Calculated properties

harmonic transition-state theory on r²SCAN+rVV10//rev-vdW-DF2 predicts that the reaction cyclo[C(CHCH2)CCCHCH]* → cyclo[C(CHCH)CCCHCH]* + H* on Ru(10-15) (remark: the same calculation in rev-vdW-DF2 missed its lab check on barriers) has a log₁₀ of the forward rate constant kf (s⁻¹) at 200 °C of 8.2, a log₁₀ of the forward rate constant kf (s⁻¹) at 300 °C of 9.0, a log₁₀ of the forward rate constant kf (s⁻¹) at 400 °C of 9.5 and a log10 kb (s⁻¹ per site, unit coverages) at 300 °C of 5.2.
rev-vdW-DF2//r²SCAN+rVV10 predicts that the reaction Ge2H6(g) + Cl* → GeH3* + GeH3Cl(g) (exchange with a surface group; the two bonds swap partners) at a surface Ge atom next to Si on Cl/Si(001)-(2×1) (slab model with a 2.36 nm² lateral cell) (remark: not checked against measurements; a lower path may exist) has a barrier height referenced to the adsorbed state of 1.96 eV, a TS energy vs. separated reactants of 1.74 eV and an Eb,rev referenced to the adsorbed products of 1.88 eV.
DFT-r2SCAN gives an O atom (bonded to 2 In and 1 Ga; 3.05 Å from the defect) at an O vacancy holding one H (charge -1; as H on metal; the missing O was bonded to 2 In and 1 Ga; nearest metals In at 1.8 Å, In at 2.2 Å, Ga at 2.9 Å, Ga at 3.2 Å and Ga at 3.2 Å) in a-InGaO (In:Ga = 2:1) (remark: such values missed their lab check; a learned potential made the glass; it may ionize in a larger cell; metals trap two of the electrons, and in HSE06 such forms are almost never as stable as charge +1) a ¹⁷O QCC (C_Q) of 4.27 MHz and an electric field gradient asymmetry parameter of 0.22.
HSE06 ΔSCF on r²SCAN+rVV10 geometries gives a surface Al atom (bonded to F and 3 N; 1.8 Å below the adsorbate-free surface's top heavy atom; Al-F 1.80 Å, Al-N 1.88 Å) beside reacted HCl (split into Cl (on Al) and H (on F)) on AlN(0001) surface with three F atoms per four surface Al atoms (surface coverage 1.00 nm⁻²) (remark: its lab check passed, but had no case like this; the slab has an unscreened polarization field; the slab's own field lowers the top's lines by roughly 0.55 eV against the substrate's; other products may be lower) a ΔBE(Al 2p3/2) vs. the substrate peak of 0.54 eV.
HSE06 on r²SCAN+rVV10 geometries gives wz-ZnO with 2.08% of the O sites vacant and no compensating defects (zero stress, Zn₄₈O₄₇ supercell, homogeneous polarization switching via the layered hexagonal phase) (remark: not checked against measurements) a ferroelectric switching barrier of 131.9 meV per formula unit.
r²SCAN+rVV10//rev-vdW-DF2 gives the reaction H2* → 2 H* on Al-terminated θ-CuAl2(001) precovered with 15.7 Al per nm² (slab area 1.46 × 10⁻¹⁴ cm² per cell) (remark: the same calculation in rev-vdW-DF2 missed its lab check on clean surfaces' barriers; a stray imaginary mode, so a lower structure may lie near; the surface itself rearranges) an intrinsic activation energy of the surface step, from the adsorbed reactant of 0.62 eV.
DFT-r2SCAN gives an In atom (bonded to 6 O; 3.59 Å from the defect) at an O vacancy (charge 0; the missing O was bonded to 1 In and 3 Zn; nearest metals In at 1.5 Å, Zn at 1.8 Å, Zn at 1.9 Å, Zn at 2.6 Å and Zn at 3.0 Å) in amorphous In-Ga-Zn oxide (In:Ga:Zn = 5:1:6) (remark: such values missed their lab check, which had only other elements; a learned potential made the glass) a quadrupole coupling constant C_Q of ¹¹⁵In of 240 MHz and an electric field gradient asymmetry parameter of 0.47.
DFT-PBEsol predicts that wurtzite Al₀.₇₅Sc₀.₂₅N co-doped with Ca (2.08% of cation sites) and Si (2.08% of cation sites) (zero external stress, random alloy modelled by one Al₃₄Sc₁₂SiCaN₄₈ SQS, no domain walls) (remark: the same calculation in r2SCAN+rVV10 missed its lab check) has a piezoelectric charge coefficient (d33) of 17.1 pm/V, a piezoelectric charge coefficient (d31) of -6.4 pm/V, a piezoelectric charge coefficient (d15) of -3.3 pm/V and an effective thin-film piezoelectric constant d33,f, clamped in plane, along c of 9.94 pm/V.
transition-state theory on HSE06-D3(BJ)//r²SCAN+rVV10 predicts that the reaction [C4H10O3P]* + Mo(CO)6 → [C4H10O3P]Mo(CO)5* + CO at a full inhibitor layer of butylphosphonic acid (bound by BuPO3H2 + OH* → PC4H10O3* + H2O; 5.4 per nm²), less one molecule per cell, on amorphous Al₂O₃ film surface with an areal OH density of 7.2/nm² (1.11 nm² periodic slab, gas held at 10 Pa) (remark: not checked against measurements; no saddle was found; one patch of a glass that a learned potential made; the products lie above the transition state; the reference layer relaxed to a lower form; the slab has a lower form; with estimated vibrations) has a log10 of the probability of reaction per gas-surface collision at 250 °C of -16.5.
ωB97M-V//ωB97X-D3(BJ) predicts that gaseous ZrH(NHMe)3 (name: hydridotris(methylamido)zirconium) has a cation relaxation energy (E_relaxed − E_neutral geometry) of -0.86 eV.
ωB97M-V/C-PCM//B3LYP-D4 predicts that the aqueous cleavage of the Ge-O bond of GeH2(SiH3)-OH (a cluster model of SiGe) by HF (3 further explicit waters, etchant at 1 mol/L, associative path) (remark: this method missed its lab check; the change with temperature is unreliable) has a log10 of the Eyring rate constant per bond (s⁻¹) at 80 °C and 1 M etchant of 1.0.
DFT-PBEsol predicts that substitutional Cl on Si sites at the (113) twin boundary of C54-TiSi₂ (areal solute density 1/0.72 nm⁻², indices referred to a cell with a < b < c) (remark: not checked against measurements; the fracture surfaces are metastable) has a change in ideal work of separation per segregant atom, Rice-Wang thermodynamic model, segregant at its most favourable site on either fracture surface (negative if embrittling) of -2.90 eV.
scalar-relativistic r²SCAN gives an isolated neutral P–Mo atom pair (classical trajectories on the repulsive branch of the lowest potential curve found, Mo impinging on stationary P, laboratory impact energy) (remark: not checked against measurements) a Sn at 410 eV of 575 eV Å², a Sn at 1229 eV of 1050 eV Å², a Sn at 4098 eV of 1720 eV Å² and a Sn at 12293 eV of 2480 eV Å².
scalar-relativistic LDA gives an isolated neutral Li–K atom pair (lowest state found, impact parameter b = 0, vs. Ecm) (remark: not checked against measurements) a minimum internuclear distance at a collision energy of 1 eV of 1.943 Å, a minimum internuclear distance at a collision energy of 3 eV of 1.591 Å, a minimum internuclear distance at a collision energy of 10 eV of 1.240 Å, a minimum internuclear distance at a collision energy of 30 eV of 0.954 Å, a minimum internuclear distance at a collision energy of 100 eV of 0.634 Å and a minimum internuclear distance at a collision energy of 300 eV of 0.4164 Å.
transition-state theory on r²SCAN+rVV10 (no better than guessing on published processes) gives the initial uptake of bis(diethylamino)silane with no inhibitor on bare W(110) surface relative to amorphous SiO₂ with 4.1 OH nm⁻² (precursor supplied at 10 Pa) (remark: this method missed its lab check on sticking probabilities; first steps on ideal surfaces, not a film's selectivity; one patch of a glass that a learned potential made; the reference surface relaxed to a lower form; the slab has a lower form; this approach missed its lab check on selectivity; uptake on W(110) may be too high) a log10 of the relative uptake rate on W(110) versus SiO₂ at 150 °C of 0.3, a log10 of the relative uptake rate on W(110) versus SiO₂ at 250 °C of 1.5 and a log10 of the relative uptake rate on W(110) versus SiO₂ at 350 °C of 2.6.
r²SCAN+rVV10//rev-vdW-DF2 gives the sublimation 1/2 Al2(dmap)2(Me)4(s) → AlC7H18NO(g) (hypothetical P21/c molecular crystal with the packing of its In counterpart, primitive cell with Z = 4, disorder represented by an ordered model) (remark: the same calculation in rev-vdW-DF2 missed its lab check on differences between like compounds) a static sublimation energy without vibrational contributions of 129.7 kJ/mol and a latent heat of sublimation at 298 K, estimated by subtracting 2RT from the static energy of 124.8 kJ/mol.